zinc blende SiGe(110) surface, 9.8 Å film, hydrogen-capped; MACE-MPA-0 (machine-learned potential); excess energy per unit surface area vs. the bulk and free H2 molecules 0.153 J/m^2